Computed values

| compound | symmetry | case | functional | remark | result |
|---|---|---|---|---|---|
| trigonal PbGe3 | P3m1, #156 | - | SevenNet-l3i5 (machine-learned potential) | - | c44 12.42 GPa |
| rhombohedral MnFe2Co | R-3m, #166 | +1% [11-20] uniaxial strain | PBE | doubtful | net magnetization 1.0 μB per atom |